Simulation summary

We ran r²SCAN+D4 on the KBiSeTe(11-20) surface (R3m) (thickness t = 6.6 Å) and found that its ionisation energy is 4.51 eV. When a Pd_Ag center (site 1 of 2) in Ag4Al5 (P-1) (1 out of 16) is calculated with MS-PBEl, the density of states within about 0.4 eV of the Fermi energy is 0.310 states/eV per atom. When a Zr_Ag center in chalcopyrite AgGaTe2 (1 out of 8) is calculated with r²SCAN (remark: doubtful: the moment doesn't fit the electron count, so bands are partly filled on this k-mesh), the total spin magnetic moment of the cell is 1.815 μ_B and the largest atomic spin magnetic moment is 0.949 μ_B. When the Hf4RuRh3(100) surface (I4/mmm) (thickness t = 6.8 Å) is calculated with r²SCAN, the average nearest-neighbor distance is 2.736 Å, the separation of the film's two opposite outermost atomic planes is 4.660 Å and the shortest interatomic distance d_min is 2.664 Å. When CdSnZnO3 (P21/m) is calculated with PBEsol, the G_VRH is 27.75 GPa, the E_VRH is 73.97 GPa, the Poisson's ratio from the Hill-averaged bulk and shear moduli is 0.333, the longitudinal wave velocity of the polycrystalline aggregate is 4.013 km/s and the polycrystalline shear wave velocity is 2.009 km/s. When a sheet of NbMoSe3Te (Pmn21) (3 layers) is calculated with HSE06+D3(BJ), the calculated bandgap is 0.00 eV. We ran LDA on a C_i (q = 0) center in Si3CGe2 (Imm2) (30 atoms per supercell) and found that its density of states within about 0.4 eV of the Fermi energy is 0.113 states/eV per atom. We ran HSE06 on a (001) film of ZrS2 (about 13 Å thick, with Te for the outermost S) (remark: doubtful: the k-points may have missed a band edge, or a crossing of bands) and found that its ionisation energy is 5.11 eV. We ran HSE06 on V substituting for Pd in PdAl (P213) (12.5% V) and found that its density of states within about 0.4 eV of the Fermi energy is 0.218 states/eV per atom, its spin polarisation near the Fermi level is 15.52 %, its total spin magnetic moment of the cell is 3.783 μ_B and its largest atomic spin magnetic moment is 2.731 μ_B. We ran PBEsol on an Y_In (q = 0) center in Y4In2O (I4/mmm) (relative to the pure elements, supercell of 35 atoms) and found that its E_form is 2.97 eV. We ran LDA on the LaCo2Ga5(100) surface (Immm) (thickness t = 9.9 Å) and found that its density of states within about 0.2 eV of the Fermi energy is 0.660 states/eV per atom. When the Nb2CN(110) surface (Cmc21) (thickness t = 4.1 Å) is calculated with r²SCAN, the density of states within about 0.2 eV of the Fermi energy is 0.591 states/eV per atom.